Computed values

DFT-PBEsol run on Ag diffusion along the symmetric tilt grain boundary of hcp Ru with boundary plane (11-21) and tilt axis [1-100] (remark: the same calculation in r2SCAN missed its lab check) finished: Q = E_f + Em along [1-100] (E_f = 0 if no defect must form) = 3.45 eV, Q = E_f + Em along [11-2-6] (E_f = 0 if no defect must form) = 3.45 eV, activation energy in the easiest direction minus the bulk value = -1.66 eV, activation energy in the easiest direction minus the bulk value, plus the segregation energy = -2.13 eV
RPBE run on F transport along the Σ7 symmetric tilt grain boundary of fcc Rh (boundary plane (321), tilt axis [-111]) (remark: the same calculation in r2SCAN missed its lab check) finished: Q = E_f + Em along [-111] (E_f = 0 if no defect must form) = 1.22 eV, Q = E_f + Em along [1-45] (E_f = 0 if no defect must form) = 1.67 eV, activation energy in the easiest direction minus the bulk value = -1.10 eV, activation energy in the easiest direction minus the bulk value, plus the segregation energy = -2.39 eV
DFT-r2SCAN run on Hf diffusion in bulk Ir (remark: this method missed its lab check) finished: Q (formation + migration) = 4.18 eV